Simulation summary

Task: estimate the r²SCAN+rVV10 with HSE06 band edges result for the β-TeO3(01-12)/cubic GaP(110) heterojunction.
Answer: valence band lineup (TeO3 measured from GaP) -2.26 eV and conduction band lineup (TeO3 measured from GaP) -1.32 eV

Task: estimate the r²SCAN with HSE06 band edges result for NbAl3/Si(110) (remark: this method failed its lab check).
Answer: n-type Schottky barrier 0.42 eV and p-type Schottky barrier 0.70 eV

Q: What does a dielectric-dependent hybrid + SOC give for the LaYO3/LaLuO3 heterojunction, (001) orientation, at the in-plane lattice constant of LaLuO3?
A: The valence band lineup (LaYO3 measured from LaLuO3) is -0.418 eV, the calculated bandgap of LaYO3 is 6.912 eV and the calculated bandgap of LaLuO3 is 6.562 eV.

Task: estimate the r²SCAN+rVV10 result for trigonal Sb2Te(0001)/orthorhombic AlGaN2(100) [wurtzite (11-20)].
Answer: minimum atom–atom distance between film and substrate 2.37 Å and interface dipole potential step ΔV -0.18 eV